DFT results

With SevenNet-l3i5 (machine-learned potential), we obtain for Se_S in AgHS (space group C2/m) (1 in 16) a substitutional energy of 0.28 eV. With HSE, we obtain for the (110) facet of Mg₄La₅Al (space group P4/mmm) (10.9 Å film) a density of states within about 0.2 eV of the Fermi energy of 0.723 states/eV per atom. Calculations on the (100) facet of BaPtPdIn₂ (space group P4/nmm) (7.1 Å film) with r²SCAN (remark: doubtful: the cells may differ in a second way, such as a distortion that only some of them made, so their differences needn't come from the stated change) yield a specific surface energy of 0.77 J m⁻². With BEEF-vdW, we obtain for Zr₂AuAg (space group P4mm) a density of states within about 0.2 eV of the Fermi energy of 0.560 states/eV per atom and a mean magnitude of the group velocity on the Fermi surface of 4.746 10⁵ m/s. With PET-MAD-S 1.6 (machine-learned potential), we obtain for BaAgSi (space group P2₁3) (remark: without LO-TO splitting) a highest phonon wavenumber at q = 0 (without LO–TO splitting) of 280 cm-1. With GGA-PBEsol, we obtain for Y₂ScAlO₆ (space group P2₁/c) an aggregate shear-wave velocity VS of 4.402 km/s and a Debye temperature derived from elastic moduli of 654.7 K. With HISS, we obtain for Sc2Rh4ZnAgB (space group I4mm) a K0 of 168 GPa. Calculations on the (001) facet of VNiGe (space group Pnma) (14.0 Å film) with HSE yield a theoretical bandgap of 0.00 eV. Calculations on UAuSb₂ (space group P4/nmm) with PBEsol+SOC yield a density of states within about 0.4 eV of the Fermi energy of 1.489 states/eV per atom, a largest on-site spin moment of 1.645 μB and a largest magnitude of the atomic orbital moment μL of 2.290 μB. Calculations on the (010) facet of Sr₃Pd₂Sn₃ (space group C2/m) (11.7 Å film) with HSE yield a density of states within about 0.2 eV of the Fermi energy of 0.508 states/eV per atom. Calculations on Ta_Os in Li₂OsCl₆ (space group R3̄) (1 in 4) with LDA (remark: doubtful: it includes the strain energy of another functional's geometry) yield a substitutional energy of -4.90 eV. Calculations on the (010) facet of Ba₂TiS₃Se (space group Immm) (4.9 Å film) with HSE yield an ionization potential of 5.07 eV.